RhCl(PF₃)* → RhCl* + PF₃* on Si-terminated RhSi(011) (MnP-type, b < a < c) by harmonic transition-state theory on rev-vdW-DF2 (remark: this method missed its lab check on barriers; a much lower path may exist) -> log10 of the forward rate constant in s⁻¹ at 200 °C -3.5, log10 of the forward rate constant in s⁻¹ at 300 °C -0.7, log10 of the forward rate constant in s⁻¹ at 400 °C 1.2, log10(k_rev/s⁻¹) at 300 °C, per site at unit coverages 3.6
a-In–Ga–Zn–O with cation ratio In:Ga:Zn = 3:1:1, O atom (bonded to 4 In at 2.09 to 2.33 Å), sample 3, generated by quenching, no defect introduced by LAK on r²SCAN geometries (remark: such values missed their lab check; a learned potential made the glass) -> ¹⁷O QCC (C_Q) -1.72 MHz
wet-etch step in which aqueous HF₂⁻ breaks the SiH-Si dimer backbond of the H-capped Si9 cage cut from Si(100), extra explicit H2O: 3, etchant: 1 mol/L, pathway: direct, no adduct by PBE0-D3(BJ)/SMD//B3LYP-D4 (remark: this method missed its lab check) -> reactant-complex free energy at 25 °C, referenced to the free reactants 32.3 kJ mol⁻¹, free energy of activation for step 1 (Si-Si bond rupture with Si-F bond formation) relative to the separate reactants at 25 °C 118.0 kJ mol⁻¹, Gibbs free energy of the intermediate (bond cleaved, new group on the central atom) relative to the separated reactants at 25 °C 94.5 kJ mol⁻¹, Gibbs free energy of TS2 (2 H transfers) relative to the separated reactants at 25 °C 111.0 kJ mol⁻¹, ΔG of the product complex vs. separated reactants (25 °C) -16.0 kJ mol⁻¹
defect complex V_O + 2 F near the heterointerface of an amorphous SiO₂ film on amorphous InGaZnO₄, 0.3 Å into the a-SiO₂ from interface 1 by r2SCAN (remark: one site in one model; a nearby site is lower; a lower state of another sort isn't counted; not checked against measurements) -> energy gained by binding 2 separate interstitial F atoms from 3.8 Å into a-SiO₂ (positive if bound), E_F at the middle of the a-InGaZnO₄ band gap 3.84 eV, binding energy (positive if bound) relative to 2 separate atoms of interstitial F 3.8 Å into the amorphous SiO₂, Fermi level at the CBM of amorphous InGaZnO₄ 3.84 eV
decomposition of SiHF₃* into SiHF₂* and F* over Si/Ti-terminated TiSi₂(131) in the C54 phase (lattice constants ordered a < b < c) by harmonic transition-state theory on optB88-vdW//rev-vdW-DF2 (remark: the same calculation in rev-vdW-DF2 missed its lab check on barriers; the barrier may be too low, as DFT didn't follow the whole path) -> log10 of the forward rate constant in s⁻¹ at 200 °C 12.0, log10 of the forward rate constant in s⁻¹ at 300 °C 12.1, log10 of the forward rate constant in s⁻¹ at 400 °C 12.1, log10(k_rev/s⁻¹) at 300 °C, per site at unit coverages 5.6, log10 γ at 300 °C, γ = reaction probability per gas-surface collision 0.0
H-passivated Si(111) slab, one H per top Si atom, with 0.9 HCl per square nanometre adsorbed on it, 1.15 nm² supercell by r²SCAN+rVV10 (remark: a rebuilt layer, which a real surface needn't reach) -> n_bb,broken per simulation cell 1
gaseous NClBr2, name: dibromochloroamine by PBE0-D3(BJ)//ωB97X-D3(BJ) -> vertical ionization potential 9.75 eV
ZnMe2 adsorbed on Ru(0001), with a quarter layer of O in hcp hollows (2×2), coverage 0.99 × 10¹⁴ cm⁻², molecular state by r²SCAN+rVV10 (remark: not checked against measurements; at best metastable, as a reacted form is lower in r2SCAN+rVV10) -> E_slab+ads − E_slab − E_ads,free -1.00 eV
Pca2₁ Hf₀.₅Zr₀.₅O₂ with 6.25% Er on cation sites, compensated by vacancies on 1.56% of O sites, σ = 0, Hf₁₅Zr₁₅Er₂O₆₃ SQS (one configuration), homogeneous P reversal through P4_2/nmc by HSE06 on r²SCAN+rVV10 geometries (remark: not checked against measurements) -> polarization switching barrier 44.7 meV per formula unit
amorphous TiO₂ with 4.1 OH per 100 Å² of surface, reaction [C5H7O2]* + MoCl5 → Cl* + [C5H7O2]MoCl4* at a full inhibitor layer of acetylacetone (enol) (bound by Hacac + OH* → C5H7O2* + H2O; 2.0 per nm²), surface cell area 1.46 nm² by HSE06-D3(BJ)//r²SCAN+rVV10 (remark: not checked against measurements; in the adsorbed product the ligand only bridges to the surface; one patch of a glass that a learned potential made) -> ΔE, separated reactants → adsorbed products -1.22 eV
clean Cu(111) vs. amorphous HfO₂ with 6.7 OH/nm², initial uptake of MoO2Cl2 after the inhibitor butylphosphonic acid (100 Pa; a full layer wherever it stays), p_precursor = 10 Pa by transition-state theory on rev-vdW-DF2//r²SCAN+rVV10 (no better than guessing on published processes) (remark: this method missed its lab check on sticking probabilities; first steps on ideal surfaces, not a film's selectivity; one patch of a glass that a learned potential made; this approach missed its lab check on selectivity; uptake on Cu(111) is rough; uptake on HfO2 is rough) -> log10 of the uptake rate ratio of Cu(111) to HfO₂ at 250 °C -10.3
amorphous InGaZnO4 of low density (5.24 g/cm³), O atom (neighbours Ga at 2.00 Å (which has 5 O), Zn at 2.03 Å (5 O), Zn at 2.08 Å (4 O), In at 2.10 Å (4 O); 2.91 Å from the defect) at an O vacancy (charge +2; the missing O was bonded to 1 In, 1 Ga and 1 Zn; nearest metals In at 2.6 Å, Zn at 2.9 Å and Zn at 3.4 Å) by r2SCAN (remark: not checked against measurements; a learned potential made the glass; includes a lasting rearrangement of the glass; without the cell's charged background, about 0.2 eV higher per unit of positive charge; with the core hole its sign may differ) -> initial-state oxygen 1s core-electron binding energy minus its mean value in the film without defects 0.85 eV, O 1s binding energy shift without final-state effects, relative to the same atom in the absence of the defect 0.59 eV
a-Al₂O₃ functionalized with OH at 7.2 groups/nm², N atom (in C8H25MoN4; bonded to 2 C and Mo; one of 2 alike) of reacted Mo(NMe2)4 (turned into C8H25MoN4 (with H from the slab, on O)), surface coverage 0.90 nm⁻² by PBEsol ΔSCF on r²SCAN+rVV10 geometries (remark: not checked against measurements; one small patch, and a learned potential made the glass; the surface is metastable, as it has a lower form; other products may be lower) -> core-level N 1s binding-energy shift (relative to N bonded to 2 C and Mo in gaseous Mo(NMe2)4) 0.78 eV
reaction H2* + Cl* → HCl* + H* on Al-terminated θ-CuAl2(001) by rev-vdW-DF2 (remark: this method missed its lab check) -> E_a relative to separately adsorbed reactants 1.44 eV
conversion of surface-bound MoOCl₃ and AlH₃ into surface-bound AlH₃Cl and MoOCl₂ on Mo(110) by harmonic transition-state theory on RPBE//rev-vdW-DF2 (remark: a bond is so stretched that an adsorbate may be little more than its pieces; only an estimate, as no saddle converged; further bonds break past the saddle) -> log10(k_rev/s⁻¹) at 300 °C, per site at unit coverages -0.1
one H2 molecule on free-standing monolayer 1H-MoS2 with O in place of one S of the upper face by r²SCAN+rVV10 (remark: r2SCAN+rVV10 missed its lab check on the few such cases measured) -> adsorption energy (in its physisorption well on the upper side, negative if bound) -0.072 eV
BaTiO₃ perovskite with 2 Y on Ti sites and 1 oxygen vacancy per 8 f.u., most stable configuration found, fully relaxed, P1 symmetry, pseudocubic a ≤ b ≤ c by LDA (remark: not checked against measurements; includes local shifts around the defects) -> mean polar displacement Δ_Ti along a 0.111 Å, mean Ti polar displacement ⟨u_b⟩ 0.111 Å, average polar displacement of Ti along c 0.055 Å, polarization P from ionic displacements and formal charges 17.3 μC/cm2
interstitial H₂ molecule in a-GaZnO with Ga:Zn = 2:1, averaged over void-adjacent sites by HSE06 (relaxed in HSE06) + transition-state theory with r²SCAN prefactors (remark: a learned potential made the glass; not checked against measurements) -> log₁₀(k/s⁻¹) of the lowest-barrier H₂ migration hop at 100 °C, q = 0 0.8, log₁₀(k/s⁻¹) of the lowest-barrier H₂ migration hop at 250 °C, q = 0 4.0, log₁₀(k/s⁻¹) of the lowest-barrier H₂ migration hop at 400 °C, q = 0 5.8
RuAl (Pm-3m), Fe migration by the vacancy mechanism, on Al's site, paired with a vacancy of Al, rich limits set by the pure elements or spontaneous vacancies, ignoring other compounds by r2SCAN (remark: this method missed its lab check; the vacancy wasn't relaxed in its final electronic state; diffusion in real samples may be far faster) -> Q with thermal equilibrium vacancies (Ru-rich limit) 6.25 eV, Q with thermal equilibrium vacancies (Al-rich limit) 7.68 eV
uncovered (111) face of copper, Hf atom (bonded to 4 Br, and to 3 Cu of the surface) of intact adsorbed HfBr4, surface coverage 1.14 nm⁻² by r²SCAN ΔSCF on r²SCAN+rVV10 geometries (remark: its lab check passed, but had no case like this; its calibration, in a metal, may not carry over; less sure for a transition metal in a compound) -> Hf 4f7/2 binding energy (referenced to the Fermi level, calibrated to one measured line) 15.93 eV
In₂O₃ in the amorphous phase, O atom (of a hydroxyl; neighbours In at 2.20 Å (which has 4 O), In at 2.50 Å (6 O), In at 2.52 Å (6 O); H at 0.993 Å; 0.99 Å from the defect) at interstitial H (charge -1; as a hydroxyl; nearest metals In at 2.3 Å, In at 2.6 Å, In at 2.7 Å, In at 2.8 Å and In at 3.0 Å) by r2SCAN (remark: such values missed their lab check; a learned potential made the glass; it may ionize in a larger cell; metals trap two of the electrons, and in HSE06 such forms are almost never as stable as charge +1; includes a lasting rearrangement of the glass; the sign means little, as η is near 1) -> ¹⁷O QCC (C_Q) 4.52 MHz, η (EFG) 0.75
O-terminated TiN(111) with 1 ML O on the sites of the next N layer and H on 1/3 of the O atoms, MoCl5 adsorbed on a full inhibitor layer of trimethoxy(propyl)silane (bound by Si(nPr)(OMe)3 + H* → SiC5H13O2* + CH4O; 1.8 per nm²), surface cell area 1.62 nm² by optB88-vdW//r²SCAN+rVV10 (remark: not checked against measurements; the adsorbed precursor is ionized, so this holds only at about one per cell) -> molecular adsorption energy (negative if bound) -1.84 eV
In₃AlAs₄ (P4̄3m), zirconium-for-aluminum substitution (Zr(Al)), atomically ordered alloy by r²SCAN+rVV10 -> Bader charge on Zr for defect charge state q = +1 1.81 e
HfZrO₄ (hafnium zirconate) (P2₁), germanium-for-hafnium substitution (Ge(Hf)), atomically ordered alloy by r²SCAN with HSE06 band edges + a polaron self-interaction correction (remark: the carriers may be the host's own; a charge may not be stable; the host's gap may be too narrow; the carriers probably lie mostly on the host's atoms) -> double donor level (+/2+) above E_v 0.72 eV, double donor level (+/2+) below E_c 4.99 eV